At the HSE06+D3 level, GePSe [No. 52] shows a cell volume per atom of 22.7 Å3/atom.